Simulation summary

| crystal | space group | method | formation energy per atom [eV per atom] | experiment |
|---|---|---|---|---|
| ZnCd$_{2}$Se$_{2}$S | Cmc2$_{1}$, #36 | r2SCAN+rVV10 | -0.8 | - |
| A15 AuZr$_{3}$ | Pm$\bar{3}$n, #223 | r2SCAN | -0.4 | - |
| AlLa$_{5}$Si$_{2}$O$_{13}$ | P2$_{1}$/m, #11 | r2SCAN | -3.6 | - |
| LaPoF | P63/mmc | r2SCAN | -2.9 | - |
| NbCa$_{5}$N$_{5}$ | Pbcm, #57 | r2SCAN | -1.3 | - |
| Nb$_{2}$TiZnO$_{8}$ | P2, #3 | r2SCAN | -2.8 | - |
| SnZn$_{2}$GeP$_{4}$ | I$\bar{4}$, #82 | HSE06 | -0.3 | - |
| La2InGa2 | Cmmm | r2SCAN | -0.7 | - |
| CdBaF$_{4}$ | C2/c, #15 | r2SCAN+rVV10 | -3.3 | - |
| ZnBaGeSe$_{4}$ | Ama2, #40 | r2SCAN | -1.1 | - |
| Tc8Co | I4/mmm | r2SCAN | 0.2 | - |
| Ag$_{2}$BaO$_{2}$ | I4$_{1}$/amd, #141 | r2SCAN | -1.3 | - |
| LiSc4O5 | I4/m | r2SCAN | -3.2 | - |
| Ta$_{2}$Ge | I4/mcm, #140 | r2SCAN | -0.3 | - |
| RuY$_{2}$Ge$_{2}$ | C2/m, #12 | r2SCAN | -0.9 | - |
| Mg6WN8Se | Pm | r2SCAN | -0.8 | - |
| Bi$_{2}$Pb$_{2}$Ba | R$\bar{3}$m, #166 | r2SCAN+rVV10 | -0.5 | - |
| Sc$_{4}$SbS$_{2}$ | C2/m, #12 | r2SCAN+rVV10 | -1.4 | - |
| Cu$_{3}$MgSc$_{2}$ | P$\bar{3}$m1, #164 | r2SCAN | -0.2 | - |
| HgZr$_{3}$O | Pm$\bar{3}$m, #221 | r2SCAN+rVV10 | -1.3 | - |
| perovskite ScLaO$_{3}$ | - | r2SCANh | -3.9 | - |
| Ag2Al2Te3S | C2 | r2SCAN+rVV10 | -0.5 | - |
| NiCoZr$_{2}$ | Fm$\bar{3}$m, #225 | r2SCAN | -0.3 | - |
| SbTeSe$_{3}$ | P$\bar{1}$, #2 | r2SCAN+rVV10 | -0.1 | - |
| Ti$_{5}$Bi$_{4}$Sr$_{2}$O$_{18}$ | P1, #1 | r2SCAN+rVV10 | -2.8 | - |
| TiZrN | I4$_{1}$md, #109 | r2SCAN | -1.3 | - |
| Y$_{2}$Ge | Cmcm, #63 | PBEsol | -0.7 | - |
| GaNbSi | Cmcm, #63 | r2SCAN | -0.5 | - |
| Ga$_{2}$Se$_{3}$ | I4$_{1}$md, #109 | r2SCAN | -0.7 | Ga2Se3 (phase not stated): formation enthalpy = -406 kJ/mol |
| PdTe$_{5}$ | P2/m, #10 | r2SCAN+rVV10 | -0.1 | - |
| K6MgTe4 | P63mc | r2SCAN+rVV10 | -1.2 | - |
| Pa$_{2}$NdO$_{6}$ | P$\bar{3}$m1, #164 | rev-vdW-DF2 | -3.8 | - |